First-principles data

At the effective-mass theory with HSE06 parameters level, GaP (dopant: Be, dopant density: 1×10¹⁵/cm³, applied strain: +0.39%) shows a √⟨r²⟩ of 2.43 nm.